First-principles data

ScNbO4 (scandium niobate) (space group C2/m), biaxially strained by +0.8% in the (001) plane by MACE-MPA-0 (machine-learned potential) (remark: without LO-TO splitting) => highest zone-center phonon 837 cm-1
AgSn2 (space group Fm-3m), biaxially strained by -0.8% in the (111) plane by PET-OMAD-S (machine-learned potential) (remark: without LO-TO splitting) => highest zone-center phonon 118 cm-1